DFT results

Compound; Space group; Case; Method; Remark; Orientationally averaged electronic relative permittivity ε_r,∞; Long-wavelength index of refraction (isotropic average)
PbMgSnSe3; Imm2, No. 44; -; DFT (PBEsol); doubtful; 17.67; 4.204
Ca3Ta2O8; C2/m, No. 12; -; AM05; -; 3.576; 1.891
ZnAl4As4S; R3m; +1.6% biaxial strain in the (0001) plane; DFT (PBEsol); doubtful; 8.983; 2.997
CuAl3P2Se2; P-4m2; -; DFT (r2SCAN); doubtful; 7.157; 2.675